- MgLaPd2Ga intermetallic [I-4m2]: r2SCAN density of states within about 0.4 eV of the Fermi energy 0.557 states/eV per atom
- W3Al4 intermetallic [I4/mmm]: MS-PBEl density of states within about 0.4 eV of the Fermi energy 0.638 states/eV per atom